{"compound": "Lu4Sb2BiAs", "space_group": "No. 166", "system": "(1,1) superlattice", "method": "PET-MAD-S 1.6 (machine-learned potential)", "ΔE_f [eV atom⁻¹]": -1.2}
{"compound": "Zn2VS4", "space_group": "I-4", "method": "AM05", "DOS near E_F (about ±0.4 eV) [states/eV per atom]": 0.334, "spin polarization around the Fermi energy [%]": 85.26, "largest atomic spin magnetic moment [μ_B]": 0.949}
{"compound": "V6GaNi", "space_group": "No. 200", "system": "(1,1) superlattice", "method": "MS-B86bl", "magnetic moment per atom [Bohr magnetons per atom]": 0.3}
{"compound": "HfPd2Cu", "space_group": "No. 123", "method": "DFT-PBEsol", "DOS near E_F (about ±0.4 eV) [states/eV per atom]": 0.844}
{"compound": "MnFe3PdNi", "space_group": "No. 6", "method": "HSE12", "magnetic moment per atom [Bohr magnetons per atom]": 2.4}
{"compound": "MgAuB4", "space_group": "No. 191", "system": "(2,2) superlattice", "method": "WC", "DOS near E_F (about ±0.4 eV) [states/eV per atom]": 0.274}
{"compound": "NbSeSH", "space_group": "No. 160", "system": "(1,1) superlattice", "method": "rVV10", "hole effective mass (harmonic mean over directions) [m_0]": 1.053, "Hill shear modulus [GPa]": 33.68, "VRH Young's modulus [GPa]": 84.21, "C11 [GPa]": 198.4, "C12 [GPa]": 60.88, "C13 [GPa]": 13.47}
{"compound": "Fe4Pt6CoNi", "space_group": "No. 123", "system": "(2,2) superlattice", "method": "PBEsol+DMFT", "maximum long-time d-shell magnetic moment in the paramagnetic phase [μ_B]": 2.680, "largest instantaneous d-shell magnetic moment [μ_B]": 2.886}